Simulation summary

- Ti3Zr2N5 (space group C2/m, No. 12): PBE formation enthalpy -1.7 eV per atom
- (110) LiAg2Cd surface (space group Fm-3m, No. 225), 6.9 Å thick layer: PBE+D3(BJ) E_vac − EF 4.0 eV
- CdO, (001) film, about 12 Å thick, with Cu for the outermost Cd: LDA electronic DOS in a window of about ±0.2 eV centered on the Fermi energy 0.708 states/eV per atom
- (11-20) wurtzite SiGe surface (space group P63mc, No. 186), 5.9 Å layer with hydrogen surface passivation: HSE06@PBE calculated electronic band gap 2.8 eV [experimental value: Si0.5Ge0.5 (alloy, amorphous): optical gap 1.43 eV (film, hydrogenated a-Si,Ge:H, about 50 at.% Ge, magnetron sputtered, Tauc plot)]